Crystal	System	Theory	Remark	Result
low-density a-InGaZnO$_{4}$ (ρ = 5.53 g/cm³)	O atom (bonded to 2 In and 1 Ga; 3.11 Å from the defect) at interstitial H (charge -1; as a hydroxyl; nearest metals In at 2.5 Å, In at 2.7 Å, Zn at 2.7 Å, In at 2.7 Å and In at 2.9 Å)	LAK on r²SCAN geometries	such values missed their lab check; a learned potential made the glass; metals trap two of the electrons, and in HSE06 such forms are almost never as stable as charge +1; includes a lasting rearrangement of the glass	¹⁷O NMR quadrupolar coupling parameter C_Q 4.84 MHz
amorphous multicomponent oxide with In, Ga and Zn cations in a mole ratio of 1:1:2	O atom (bonded to 2 Ga and 1 Zn; 3.66 Å from the defect) at an O vacancy holding one H (charge -1; as H on metal; the missing O was bonded to 2 Ga and 1 Zn; nearest metals In at 1.8 Å, Zn at 2.1 Å, Ga at 2.7 Å, In at 3.0 Å and Ga at 3.1 Å)	HSE06 on r²SCAN geometries	such values missed their lab check; a learned potential made the glass; it may ionize in a larger cell; metals trap two of the electrons, and in HSE06 such forms are almost never as stable as charge +1	¹⁷O NMR quadrupolar coupling parameter C_Q 5.11 MHz
amorphous multicomponent oxide with In, Ga and Zn cations in a mole ratio of 4:2:3	O atom (bonded to 3 In and 1 Ga at 1.83 to 2.58 Å), defect-free, quenched sample 3	r²SCAN with semicore states	such values missed their lab check; a learned potential made the glass	¹⁷O NMR quadrupolar coupling parameter C_Q 3.19 MHz
amorphous multicomponent oxide with In, Ga and Zn cations in a mole ratio of 2:1:1	O atom (bonded to 3 In and 1 Zn at 1.93 to 2.51 Å), defect-free, quenched sample 1	DFT (r2SCAN)	such values missed their lab check; a learned potential made the glass	¹⁷O NMR quadrupolar coupling parameter C_Q -3.45 MHz; asymmetry parameter of the nuclear quadrupole interaction 0.53
amorphous multicomponent oxide with In, Ga and Zn cations in a mole ratio of 1:3:2	O atom (bonded to 2 Ga and 1 Zn; 3.35 Å from the defect) at an O vacancy (charge +2; the missing O was bonded to 1 Ga and 2 Zn; nearest metals Zn at 2.4 Å, Zn at 2.6 Å, Ga at 2.8 Å, Ga at 3.4 Å and Ga at 3.4 Å)	DFT (r2SCAN)	such values missed their lab check; a learned potential made the glass	¹⁷O NMR quadrupolar coupling parameter C_Q 4.78 MHz; asymmetry parameter of the nuclear quadrupole interaction 0.60
amorphous In-Zn oxide (In:Zn = 1:1)	O atom (bonded to 4 In at 2.12 to 2.28 Å), defect-free, quenched sample 4	r²SCAN with semicore states	such values missed their lab check; a learned potential made the glass	¹⁷O NMR quadrupolar coupling parameter C_Q 1.42 MHz
amorphous multicomponent oxide with In, Ga and Zn cations in a mole ratio of 4:1:1	O atom (bonded to 3 In and 1 Zn; 2.74 Å from the defect) at an O vacancy holding one H (charge +1; as H on metal; the missing O was bonded to 2 In, 1 Ga and 1 Zn; nearest metals In at 2.1 Å, Ga at 2.1 Å, In at 2.2 Å, Zn at 2.4 Å and Zn at 3.4 Å)	LAK on r²SCAN geometries	such values missed their lab check; a learned potential made the glass	¹⁷O NMR quadrupolar coupling parameter C_Q 1.51 MHz
amorphous multicomponent oxide with In, Ga and Zn cations in a mole ratio of 3:1:1	O atom (bonded to 2 In and 2 Zn; 2.68 Å from the defect) at an O vacancy holding two H (charge +2; as one H on metal and a hydroxyl; the missing O was bonded to 1 In and 3 Zn; nearest metals In at 2.0 Å, Zn at 2.1 Å, Zn at 2.3 Å, Zn at 2.8 Å and Zn at 3.1 Å)	HSE06 on r²SCAN geometries	such values missed their lab check; a learned potential made the glass	¹⁷O NMR quadrupolar coupling parameter C_Q 5.27 MHz
amorphous InGaO_x (In/Ga = 1/1)	O atom (bonded to 3 Ga; to 2 In and 2 Ga without the defect; 1.57 Å from the defect) at an O vacancy (charge +2; the missing O was bonded to 1 In and 2 Ga; nearest metals In at 2.1 Å, Ga at 2.2 Å, Ga at 2.3 Å, Ga at 2.7 Å and Ga at 3.2 Å)	DFT (r2SCAN)	such values missed their lab check; a learned potential made the glass; includes a lasting rearrangement of the glass; the sign means little, as η is near 1	¹⁷O NMR quadrupolar coupling parameter C_Q -4.06 MHz; asymmetry parameter of the nuclear quadrupole interaction 0.91
amorphous multicomponent oxide with In, Ga and Zn cations in a mole ratio of 5:1:6	O atom (bonded to 4 In; 3.82 Å from the defect) at an O vacancy holding two H (charge 0; as two H on metals; the missing O was bonded to 1 In, 1 Ga and 1 Zn; nearest metals Zn at 1.9 Å, Ga at 1.9 Å, In at 2.3 Å, Zn at 3.4 Å and Zn at 3.5 Å)	LAK on r²SCAN geometries	such values missed their lab check; a learned potential made the glass	¹⁷O NMR quadrupolar coupling parameter C_Q 1.84 MHz